Computed values

According to r2SCAN+U, AgCuO₂ (space group P2/m) has a ⟨q_Bader⟩(Ag) of 0.88 e, a ⟨q_Bader⟩(Cu) of 1.11 e and a ⟨q_Bader⟩(O) of -1.00 e. According to r²SCAN, V₃W (space group P4/mmm) has a ⟨q_Bader⟩(V) of 0.41 e and a ⟨q_Bader⟩(W) of -1.24 e. According to r²SCAN, Sr₃ZnAl₄ (space group Pmmn) has a ⟨q_Bader⟩(Sr) of 1.30 e, a ⟨q_Bader⟩(Zn) of -1.39 e and a ⟨q_Bader⟩(Al) of -0.63 e. According to r²SCAN, Hg₃O₂F₂ (space group P2₁/c) has a ⟨q_Bader⟩(Hg) of 1.11 e, a ⟨q_Bader⟩(O) of -0.93 e and a ⟨q_Bader⟩(F) of -0.73 e. At the r2SCAN+rVV10 level, C₁₆H₁₂N₂S₄ (space group P1̄) shows a ⟨q_Bader⟩(C) of 0.06 e, a ⟨q_Bader⟩(H) of 0.07 e, a ⟨q_Bader⟩(N) of -1.29 e and a ⟨q_Bader⟩(S) of 0.19 e. According to r2SCAN+rVV10, Sn2SeS (space group Pmc21) has a ⟨q_Bader⟩(Sn) of 0.94 e, a ⟨q_Bader⟩(Se) of -0.88 e and a ⟨q_Bader⟩(S) of -1.00 e. At the r²SCAN level, KMo3S3 (space group P63/m) shows a ⟨q_Bader⟩(K) of 0.85 e, a ⟨q_Bader⟩(Mo) of 0.76 e and a ⟨q_Bader⟩(S) of -1.04 e. At the r²SCAN level, Nb₄Ru₅In (space group P4/mmm) shows a ⟨q_Bader⟩(Nb) of 1.19 e, a ⟨q_Bader⟩(Ru) of -1.04 e and a ⟨q_Bader⟩(In) of 0.44 e. According to r²SCAN, AuCu3-type YSn₃ (space group Pm3̄m) has a ⟨q_Bader⟩(Y) of 1.57 e and a ⟨q_Bader⟩(Sn) of -0.52 e. According to r²SCAN, Y₂GaSn (space group P2₁/m) has a ⟨q_Bader⟩(Y) of 1.55 e, a ⟨q_Bader⟩(Ga) of -1.47 e and a ⟨q_Bader⟩(Sn) of -1.63 e. According to r2SCAN+rVV10, AgHgSe (space group C2/m) has a ⟨q_Bader⟩(Ag) of 0.24 e, a ⟨q_Bader⟩(Hg) of 0.26 e and a ⟨q_Bader⟩(Se) of -0.50 e. At the r2SCAN+rVV10 level, BaCuMnTe₃ (space group Cmcm) shows a ⟨q_Bader⟩(Ba) of 1.37 e, a ⟨q_Bader⟩(Cu) of 0.18 e, a ⟨q_Bader⟩(Mn) of 1.01 e and a ⟨q_Bader⟩(Te) of -0.85 e. At the r²SCAN level, Zr6MoIn (space group R-3) shows a ⟨q_Bader⟩(Zr) of 0.57 e, a ⟨q_Bader⟩(Mo) of -1.91 e and a ⟨q_Bader⟩(In) of -1.52 e. According to r²SCAN, ScMg₂ (space group I4₁/amd) has a ⟨q_Bader⟩(Sc) of 0.60 e and a ⟨q_Bader⟩(Mg) of -0.30 e. At the r2SCAN+U level, CoGaCrO₄ (space group P4₁22) shows a ⟨q_Bader⟩(Co) of 1.39 e, a ⟨q_Bader⟩(Ga) of 1.93 e, a ⟨q_Bader⟩(Cr) of 1.88 e and a ⟨q_Bader⟩(O) of -1.30 e. At the r²SCAN level, Sc₃Pt₃Zn₂ (space group P6₃/mcm) shows a ⟨q_Bader⟩(Sc) of 1.61 e, a ⟨q_Bader⟩(Pt) of -1.82 e and a ⟨q_Bader⟩(Zn) of 0.31 e.